| Compound | Case | Functional | Remark | Result |
|---|---|---|---|---|
| RhCl3 adsorbed on Si-terminated MnP-type RhSi(011) (axes b < a < c) precovered with 20.2 Rh per nm² | surface cell area 1.58 nm² | RPBE//rev-vdW-DF2 | the same calculation in rev-vdW-DF2 missed its lab check on clean surfaces; an adsorbed state may be short-lived; it may split as it lands | adsorption energy ΔE_ads (exothermic negative) -4.22 eV |
| Cl-exchanged β-Si3N4(0001) (6.0 NH2 and 6.0 NH per nm², 6.0 NH2→Cl exchanges per nm²) | one impact of a neutral 50 eV Ar atom, vertical incidence, aimed 0.1 Å from the highest Si, line passing 1.00 Å from an Cl at z = +1.7 Å and 0.10 Å from an Si at z = −0.1 Å (z up from the top), slab 0 K, at the projectile's peak force | DFT-r2SCAN | not checked against measurements; one trajectory, not a mean | P.E. w.r.t. the resting slab and a non-interacting projectile 16.18 eV |